Calculated properties

Formula & Space group & Case & Functional & Remark & Result & lab value \\
\hline
orthorhombic AlGa$_{6}$Sb$_{7}$ & Imm2 & 3 GPa & DFT-PBEsol & - & reciprocal of the direction-averaged inverse hole effective mass 0.077 mₑ & - \\
orthorhombic NbMo$_{3}$Se$_{8}$ & Pmm2 & - & PBE+D3(BJ) & - & ρ 7.031 g/cm3; avg. NN distance r$_{NN}$ 2.536 Å; unit cell dimension a 3.315 Å; lattice parameter b 12.56 Å; lattice parameter c 5.745 Å; ⟨d$_{NN}$⟩ (Nb site, 6-fold coordination) 2.564 Å & - \\
orthorhombic W$_{3}$NbS$_{8}$ & Imm2 & ε$_{biax}$ = -3% in the (010) plane, all other strains zero & r2SCAN+D3(BJ) & - & electronic density of states near the Fermi level (within about 0.4 eV) 0.261 states/eV per atom; strain energy E$_{s}$ 32.97 meV atom⁻¹; average in-plane stress (σ$_{xx}$ + σ$_{yy}$)/2 (tensile > 0) -10.08 GPa & - \\
orthorhombic Al$_{6}$Ti$_{2}$Ta & C222 & - & DFT-PBEsol & - & atomic volume 16 A^3/atom & - \\
neodymium iron arsenide (Nd2FeAs2) & Ibam & - & DFT-PBE & - & E$_{f}$ -0.9 eV/atom & - \\
monoclinic TiZrHfSiO$_{8}$ & P2 & - & MACE-MPA-0+D3(BJ) (machine-learned potential) & - & atomic volume 12 A^3/atom & - \\
trigonal GaAlN$_{2}$ & P3m1 & - & PET-MAD-S 1.6 (machine-learned potential) & - & stiffness matrix element C44 102.7 GPa; ν (Hill average) 0.248; calculated Vickers hardness (empirical relation) 17.80 GPa; longitudinal sound velocity v$_{l}$ (polycrystalline) 8.611 km s⁻¹; isotropic aggregate V$_{S}$ 4.982 km s⁻¹; Debye temperature from elastic constants 742.5 K & - \\
orthorhombic AlInPSb & Pmm2 & - & revPBE+D3(BJ) & - & atomic volume 27 A^3/atom & - \\
rhombohedral SnMgN$_{2}$ & R3m & - & PBE+D3 & - & atomic volume 14 A^3/atom & - \\
2H-PbI$_{2}$ & - & -3% equibiaxial strain in (0001) & GW (G0W0@PBE) & - & theoretical band gap 3.1 eV & unstrained PbI2 (P-3m1): band gap = 2.3 eV \\
orthorhombic AgRb$_{2}$Sb & Cmcm & -0.8% equibiaxial strain in (100) & DFT (LDA) & - & conduction-band effective mass 0.25 mₑ & - \\
YScInN3 & P-3m1 & P-3m1 order with 33% unlike pairs & PET-OMat-S (machine-learned potential) & - & E$_{f}$ -1.1 eV/atom & - \\
cubic BiRbO$_{3}$ & Pm$\bar{3}$m & - & DFT (r2SCAN) & - & atomic volume 16 A^3/atom & - \\
trigonal AlInScN$_{3}$ & P3m1 & -1.5% equibiaxial strain in (10$\bar{1}$0) & DFT-PBE & - & reciprocal of the direction-averaged inverse hole effective mass 0.681 mₑ & - \\
hexagonal FeSbSe$_{4}$ & P$\bar{6}$m2 & - & rev-vdW-DF2 & - & magnetic moment per atom 0.3 Bohr magnetons per atom & - \\
InGaSb2 & P3m1 & -2% uniaxial strain along [1-100] & DFT-PBE & - & strain energy E$_{s}$ 2.472 meV atom⁻¹; σ (uniaxial, tension positive) -1.176 GPa & - \\
orthorhombic W$_{3}$NbSe$_{8}$ & Imm2 & -4.5% uniaxial deformation along [001], cell otherwise fixed & PBE+D3(BJ) & doubtful & electronic density of states near the Fermi level (within about 0.4 eV) 0.292 states/eV per atom & - \\
rock-salt RbF & Fm$\bar{3}$m & -3% equibiaxial strain in (110) & GLLB-SC & - & conduction-band effective mass 0.53 mₑ & - \\
Mg3ZnO4 & P4/mmm & at 10 GPa & hybrid DFT (HSE06) & - & theoretical band gap 4.8 eV & - \\
hexagonal MoWSe$_{2}$Te$_{2}$ & P$\bar{6}$m2 & - & optB88-vdW & - & theoretical lowest direct bandgap 0.593 eV & - \\
CdZn2Se3 & P3m1 & - & HSE06@PBE & - & theoretical band gap 1.8 eV & - \\
macedonite (TiPbO$_{3}$) & - & - & PBE+U & - & theoretical lowest direct bandgap 2.861 eV & - \\
delta-MoN & P6$_{3}$mc & -3% uniaxial deformation along [0001], cell otherwise fixed & DFT (r2SCAN) & - & avg. NN distance r$_{NN}$ 2.120 Å; shortest bond length from Mo to its first coordination sphere 2.109 Å; distance from Mo to its farthest first-shell neighbor 2.181 Å & - \\
orthorhombic NbTi$_{5}$ & Pmm2 & -1% equibiaxial strain in (001) & DFT-PBEsol & - & electronic density of states near the Fermi level (within about 0.2 eV) 1.182 states/eV per atom; strain energy E$_{s}$ 3.148 meV atom⁻¹; average in-plane stress (σ$_{xx}$ + σ$_{yy}$)/2 (tensile > 0) -2.413 GPa & - \\